Calculated properties

Calculations on neutral H_{i} in AlB2-type BaGa2 (P6/mmm) (supercell of 24 atoms, under barium-rich conditions) with r²SCAN yield a formation energy of -0.33 eV.